Calculated properties

zinc-blende SiGe (F-43m), (110) surface, 9.8 Å film, hydrogen-capped; r2SCAN+rVV10; valence band maximum below the vacuum level 4.66 eV
K₂O₆BrCl (#160), Se-for-Cl substitution, 1 in 4; DFT-r2SCAN; lattice parameter along the a axis 5.885 Å; cell length c 16.70 Å; average distance from the dopant site to its 3 nearest neighbors 1.663 Å; lattice volume change on a per-atom basis 0.321 %